Task: estimate the r2SCAN+rVV10 result for B2H6 adsorbed on fluorinated anatase TiO2(101), with 5.2 terminal F and 5.2 bridging F per nm² (coverage 0.86 per nm², intact).
Answer: energy cost of deforming the surface to its adsorbed geometry 0.00 eV, adsorbate deformation energy 0.00 eV, adsorbate-surface interaction energy relative to the deformed fragments -0.23 eV and nonlocal vdW term of the adsorption energy -0.16 eV